Simulation summary

Q: What does r2SCAN meta-GGA give for LaSbS3 (Pna2_1)?
A: The crystallographic density D_x is 4.61 g cm⁻³, the E_hull (compound itself excluded from the hull) is 51 meV atom⁻¹ and the cohesive energy of the solid is 4.43 eV atom⁻¹.

Task: estimate the r2SCAN+U result for AcVO4 (P2_1/c).
Answer: formation energy -3.25 eV atom⁻¹

Q: What does UppASD on a fit to orders in HSE06 give for Na2Ni3O5 (P-1)?
A: The Néel temperature T_N adopted in atomistic spin dynamics (ASD) is 168 K.

Q: What does r2SCAN meta-GGA give for the (031) surface plane of Co2RhS4 (Imma)?
A: The surface formation energy is 1.12 J/m².

Q: What does r2SCAN meta-GGA give for HfTaB2 (Amm2)?
A: The exothermicity of the N2 uptake reaction is 8.35 eV per molecule and the gravimetric N2 uptake in the first step is 0.7 %.

Q: What does r2SCAN meta-GGA give for the (10-12) surface plane of Pt3In2 (P6_3/mmc)?
A: The surface formation energy is 1.30 J/m².

Task: estimate the G0W0@HSE06 result for Ti2VO4 (C2/m) (start: HSE06).
Answer: G₀W₀(HSE06) fundamental gap 2.36 eV, G0W0/HSE06 lowest spin-allowed direct bandgap 2.48 eV, spin splitting of the conduction band edge (HSE06+G0W0) 0.00 eV and valence band edge spin splitting (HSE06+G0W0) 0.00 eV

In the lab, BaBr2 (Pnma) shows a cohesive energy of 275.8 kcal/mol and a formation enthalpy of -757.7 kJ/mol, or -2.618 eV/atom (single crystal, 298.15 K, solution calorimetry).
Q: What does the RPA on formation and cohesion (on r2SCAN's orbitals) give for cotunnite-type barium dibromide?
A: The RPA cohesive energy is 3.95 eV atom⁻¹ and the formation energy in the random phase approximation is -2.57 eV atom⁻¹.